MoOCl4 adsorption on OH- and H-covered Si(100)-2×1, one OH and one H per dimer, all OH on the same side of the row, coverage 0.85 × 10¹⁴ cm⁻², molecular state by r2SCAN+rVV10 (remark: the gap nearly closes, so it's sensitive to the cell and method; at best metastable, as a reacted form is lower in r2SCAN+rVV10) => shortest bond length between an Mo atom of the adsorbate and an O atom of the surface 2.36 Å, shortest H···Cl hydrogen-bond distance (surface O-H donor) 2.28 Å, largest Mo-Cl bond length change upon adsorption 0.111 Å, largest Mo-O bond length change upon adsorption 0.001 Å
a-Ta2O5 slab with 4.7 surface OH per nm², reaction O-H* + Ru(EtCp)2 → O-Ru(EtCp)* + EtCpH (Ru(EtCp)2 = bis(ethylcyclopentadienyl)ruthenium) at a full inhibitor layer of butanethiol (bound by BuSH + OH* → C4H9S* + H2O; 3.1 per nm²), less one molecule per cell,, 1.27 nm² slab cell, gas phase at 10 Pa by transition-state theory on rev-vdW-DF2//r2SCAN+rVV10 (remark: not checked against measurements; no saddle was found; one patch of a glass that a learned potential made; the products lie above the transition state; the slab has a lower form; with estimated vibrations) => log10 of the site-normalised net rate (s⁻¹) at 150 °C, parallel reactions not considered -8.2, log10 of the site-normalised net rate (s⁻¹) at 250 °C, parallel reactions not considered -5.7, log10 of the site-normalised net rate (s⁻¹) at 350 °C, parallel reactions not considered -4.1
gaseous SbH2I, name: dihydridoiodoantimony by CCSD(T)//ωB97X-D3(BJ) (remark: not checked against measurements; probably a little low, as the bonds to iodine come out too short) => vertical electron affinity (VEA) 0.30 eV, E(neutral) − E(anion) at the anion's equilibrium geometry 1.89 eV
an isolated pair of neutral Mo and Hg atoms, lowest electronic state found, relative to the separate atoms by scalar-relativistic Hartree-Fock (remark: not checked against measurements) => potential energy of interaction with the atoms 0.9 Å apart 443.5 eV, potential energy of interaction with the atoms 1 Å apart 276.9 eV, potential energy of interaction with the atoms 1.1 Å apart 178.0 eV, potential energy of interaction with the atoms 1.2 Å apart 117.6 eV, potential energy of interaction with the atoms 1.3 Å apart 79.76 eV, potential energy of interaction with the atoms 1.4 Å apart 55.51 eV